DFT results

## iron pyrite (FeS2), (001) surface, d_slab = 10.7 Å
PBE results
remark: doubtful
electron affinity: 3.93 eV

## ordered Hf0.5Zr0.5O2 [P21/m], (010) surface, d_slab = 3.6 Å
PBE results
electron affinity: 2.56 eV

## GaTlSeTe [R3m], 2D sheet, 2 layers thick
rev-vdW-DF2 results
remark: doubtful
electron affinity: 5.78 eV

## Ga2In4SeS5, 2D sheet
PBE+D3 results
remark: doubtful
electron affinity: 4.26 eV